Calculated properties

At the HISS level, a F<sub>O</sub> center in ferroelectric orthorhombic hafnium(IV) oxide (at the O site with 3 Hf neighbors (average distance 2.10 Å), spin moment 1 μB in the 0 charge state and 0 μB in the -1 charge state, with the 0 charge state in a metastable structure) (remark: one charge is never the lowest (negative U); such barriers missed their lab check, and real ones can be far lower) shows a classical capture barrier from the configuration-coordinate curves (electron capture at charge 0) of 0.03 eV and a Marcus capture barrier (electron capture at charge 0) of 0.04 eV.